Ge2Ga2Bi2SeS (Pm) by rev-vdW-DF2 -> mixing enthalpy with respect to P3m1 GeGaBiSe and P3m1 GeGaBiS -0.940 meV atom⁻¹